DFT results

α-Al₂O₃ (space group R3̄c, No. 167), V_{Al} defect, charge 0, spin 3/2, about C3 symmetry, nucleus: Al with 6 O at 1.82 to 1.98 Å, 1.93 Å from the atom with the most spin, mean of 3 alike; DD-PBE0 on HSE06 geometries (remark: the ground state is unsure); aluminum-27 nuclear quadrupole coupling eQV_zz/h: 3.15 MHz; ∫(ρ↑ − ρ↓) dV over the atom's Voronoi cell: -0.007 electrons